DFT results

With r2SCAN meta-GGA, we obtain for the (110) surface of Pt5Al [P4/mmm] (7.9 Å film) a vacuum work function of 5.4 eV.
With r2SCAN+rVV10, we obtain for the (001) surface of MoNi2 [I4/mmm] (16.1 Å film) a vacuum work function of 4.3 eV.
Calculations on the (110) surface of MgSc2Pd3 [P4/mmm] (9.3 Å film) with r2SCAN meta-GGA yield a vacuum work function of 3.8 eV.
Calculations on intermetallic Zr<sub>3</sub>Au<sub>3</sub>Cu<sub>2</sub>(10-10) [P-62m, #189] (d<sub>slab</sub> = 11.9 Å) with SOGGA yield a vacuum work function of 4.4 eV.